First-principles data

When B on Si's site next to C on O's site in α-quartz SiO2 [P3221] (charge -1, spin 1, about C1 symmetry, nucleus: O with 2 Si at 1.60 to 1.64 Å, 2.84 Å from the atom with the most spin) is calculated with PBEsol on HSE06 geometries, the ¹⁷O A_iso is -3.24 MHz, the ¹⁷O anisotropic HFCC A_aniso (A∥ = A_iso + 2A_aniso) is -2.25 MHz, the e²qQ/h for ¹⁷O is -4.85 MHz and the ∫(ρ↑ − ρ↓) dV over the atom's Voronoi cell is 0.035 electrons. We ran HSE06 on C on O's site next to C on O's site in monoclinic HfO2 [P21/c] (charge +1, spin 1/2, on the O site with 3 Hf at a mean 2.08 Å and the O site with 3 Hf at a mean 2.08 Å, about C1 symmetry, nucleus: O with 4 Hf at 2.13 to 2.30 Å, 2.73 Å from the atom with the most spin) and found that its ¹⁷O A_iso is -6.73 MHz, its ¹⁷O anisotropic HFCC A_aniso (A∥ = A_iso + 2A_aniso) is -2.11 MHz, its e²qQ/h for ¹⁷O is -0.81 MHz, its η is 0.45, its ∫(ρ↑ − ρ↓) dV over the atom's Voronoi cell is 0.016 electrons and its l = 0 projected spin population in the atom's PAW sphere is 0.001 electrons.